Computed values

Task: estimate the r2SCAN+rVV10 result for the band of the Si-O stretch of OH bonded to Si (mixed with the bend of OH bonded to Si; motion of the slab's own bonds; 10 modes per cell) at the reacting site before the step O-H* + MoOCl4 → O-MoOCl3* + HCl on SiO2(101) (α-cristobalite, 4.9 single silanols/nm²) (1.6 nm² cell) (remark: such values missed their lab check in r2SCAN+rVV10).
Answer: harmonic vibrational frequency of the band's lowest mode 889 cm⁻¹, harmonic vibrational frequency of the band's highest mode 958 cm⁻¹, harmonic frequency ω seen with the IR field perpendicular to the surface plane 936 cm⁻¹ and ω_harm (E ∥ surface) 912 cm⁻¹

Q: What does r2SCAN+rVV10 give for the band of the rock of NH2 bonded to Si (the lower in wavenumber of 2 such; 2 modes per cell) at the reacting site after the step Ru(dmbd)(CO)3 → Ru(dmbd)(CO)2* + CO (dmbd = 2,3-dimethylbutadiene) on β-Si3N4(0001) functionalized with NH2 at 6.0/nm² and NH at 6.0/nm² (1.5 nm² cell) (remark: such values missed their lab check in r2SCAN+rVV10; the product may have lower forms)?
A: The harmonic vibrational frequency of the band's lowest mode is 837 cm⁻¹ and the harmonic vibrational frequency of the band's highest mode is 857 cm⁻¹.

Task: estimate the r2SCAN+rVV10 result for the band of the bend of GeH bonded to Ge and two Si (mixed with the wag of AsH2 bonded to Ge; 2 modes per cell) at the reacting site after the step AsH3(g) → AsH2* + H* (at two bonded surface atoms (bare Ge and bare Ge)) on otherwise H-passivated (110) surface of Si (1.3 nm² cell) (remark: the product may have lower forms).
Answer: harmonic vibrational frequency of the band's lowest mode 576 cm⁻¹ and harmonic vibrational frequency of the band's highest mode 581 cm⁻¹